When GaHfN2 [C2/m] is calculated with r²SCAN, the net magnetization is 0.00 μ_B/atom.
We ran r²SCAN on TiP [F-43m] and found that its net magnetization is 0.00 μ_B/atom.